| formula | space group | system | functional | remark | result |
|---|---|---|---|---|---|
| clean Ge(001)-2×1, with its top layer of Si | - | reaction BH3(g) → BH2* + H* (dissociative adsorption) at the two atoms of one dimer (bare Si and bare Si), 2.56 nm² cell | rev-vdW-DF2//r2SCAN+rVV10 | r2SCAN+rVV10 missed its lab check on barriers; a higher saddle may lie on the way; the saddle covers only a later part of the step | activation barrier relative to the start of the reaction pathway 0.07 eV; transition state energy with respect to the isolated reactants -1.84 eV; activation energy for the back reaction 0.03 eV |
| (Li, Si)-codoped w-AlN with Li on 12.5% and Si on 25% of cation sites | - | stress-free, one quasi-random Al30Si12Li6N48 cell | DFT (PBEsol) | not checked against measurements | unit-cell dimension a 3.081 Å; lattice constant c 4.932 Å |
| Ir | Fm-3m | unsupported (100) film with a thickness of 1.35 nm, made, 7 atomic layers, 300 K, current along [011] | PBEsol on rescaled r2SCAN geometries | not checked against measurements | width-normalized ballistic conductance at ΔEF = -0.2 eV 31.3 G₀/nm; width-normalized ballistic conductance at ΔEF = -0.1 eV 30.4 G₀/nm; width-normalized ballistic conductance at ΔEF = +0.1 eV 29.9 G₀/nm; width-normalized ballistic conductance at ΔEF = +0.2 eV 30.7 G₀/nm |
| the gas-phase dissociative ionization e⁻ + TeCl(NH2) → Te(NH2) + Cl⁺ + 2 e⁻ | - | - | CCSD(T)//ωB97X-D3(BJ) | not checked against measurements | thermochemical onset at 0 K 15.65 eV |
| β-Si3N4(0001) with a mixed termination of 6.0 NH2 nm⁻² and 6.0 NH nm⁻² | - | etch step (*N)2(*NH)Si(OH) + HF(g) → (*N)2SiF(OH)···*NH2 (HF adding across the Si-N back bond (to *NH)), 1.50 nm² cell | HSE06-D3(BJ)//r2SCAN+rVV10 with a ωB97M-V cluster correction | r2SCAN+rVV10 missed its lab check on barriers; a higher saddle may lie on the way | energy barrier from the adsorbed reactants to the transition state 1.35 eV; barrier height relative to the separated reactants 0.70 eV; energy barrier for the reverse reaction 0.23 eV |
| wurtzite GaN | P63mc | W migration by the interstitial mechanism, path: the lowest for long-range travel within one plane, charge +2 | hybrid DFT (HSE06) | a rival form or path lies close; the supercell may bias an open shell's anisotropy; not checked against measurements | slope of migration energy vs. tensile biaxial strain in the (001) plane -153 meV/%; lower limit over orientations of the slope of hopping barrier versus tensile strain, uniaxial loading along [100] -82 meV/%; highest change in migration barrier per unit tensile strain over all orientations, uniaxial stress along [100] -32 meV/% |
| single gas-phase pair of neutral Si and Sn atoms | - | lowest electronic state found, relative to the separate atoms | scalar-relativistic ωB97M-V | not checked against measurements | interaction energy ΔE_int at 2.2 Å -2.080 eV |
| gas-phase reaction WF6(NHMe2) → WF6 + HNMe2 | - | - | CCSD(T)//PBE0-D3(BJ) | - | BDE at 298 K 64.1 kJ/mol |
| the aqueous cleavage of the Si-Si bond of SiH2(OH)-SiH2F (a cluster model of silicon) by water | - | 3 further explicit waters, in pure water, associative path | ωB97M-V/C-PCM//B3LYP-D4 | this method missed its lab check | Gibbs free energy of activation ΔG‡ at 25 °C for the greatest climb from the reactants or any previously reached minimum 108.4 kJ/mol; common logarithm of the transition-state theory (TST) rate per bond per second in pure water at 25 °C -6.2 |
| YIrSi3 | I4mm | r2SCAN structure | HSE06 + Boltzmann transport with a constant mean free path | the same calculation in r2SCAN missed its lab check | low-field Hall coefficient R0 for H ∥ a at T = 295 K 0.442 ×10⁻¹⁰ m³/C; ordinary weak-field Hall coefficient at 295 K with the field along the c axis (negative for electron-like carriers) 1.95 ×10⁻¹⁰ m³/C; directionally averaged low-field Hall coefficient R0 at T = 295 K 0.943 ×10⁻¹⁰ m³/C |
| amorphous oxide of Ga and Zn in the atomic ratio 5:1 | - | O vacancy holding one H (charge 0; as H on metal; the missing O was bonded to 3 Ga; nearest metals Ga at 1.7 Å, Ga at 1.9 Å, Ga at 2.1 Å, Ga at 3.4 Å and Ga at 3.5 Å) | HSE06 on r2SCAN geometries | not checked against measurements; a learned potential made the glass; it may ionize in a larger cell; this form is never the stable one in HSE06 | standard deviation σ of the entire In, Ga and H hyperfine pattern in ESR 80.9 mT; second-moment width √M2 of the full In, Ga and H ESR hyperfine envelope omitting the nucleus with the largest share of M2 47.5 mT; fractional spin participation ratio in a supercell of approximately 170 atoms 0.048 |
| hexafluoroacetylacetone (enol) adsorbed on α-cristobalite SiO2(101) with 2.4 OSiMe3 and 2.4 OH per nm² | - | coverage 0.61 per nm², intact | r2SCAN+rVV10 | not checked against measurements; distant slab atoms move, so it may depend on the cell's size; one of several forms of this termination; at best metastable, as a reacted form is lower in r2SCAN+rVV10 | adsorption energy E_ads (negative = exothermic) -0.68 eV |
| monoclinic HfO2 | - | O-site C (CO), on the O site with 3 Hf neighbours at a mean 2.08 Å, net spin 1 μB at charge +3 and 0 μB at charge +2 | DFT (r2SCAN) | it has rearranged away from the named sites; one charge is never the lowest (negative U); the spin is unsure; such values missed their lab check | photoluminescence linewidth at 0 K for recombination of a conduction-band electron with the defect in charge state +3 0.51 eV |
| splitting of chemisorbed Al(CH3)ClF into adsorbed Al(CH3)Cl and a fluorine adatom on Al-terminated Al3Ti(110) | - | - | optB88-vdW//rev-vdW-DF2 | this method puts whole depositions too far uphill | reaction energy with each species adsorbed separately 0.45 eV |
| an adatom of S on free-standing monolayer 1T-SnS2 | - | - | rev-vdW-DF2 | not checked against measurements | binding energy of the free neutral atom to the sheet (positive if bound) 2.41 eV |
| bare Si(100), with buckled dimers (p(2×2)) | - | SiH4 adsorbed, 1.18 nm² cell, gas at 10 Pa | transition-state theory on r2SCAN+rVV10 | - | log10 θ_mol,eq (fractional, non-reactive) at 250 °C -6.9 |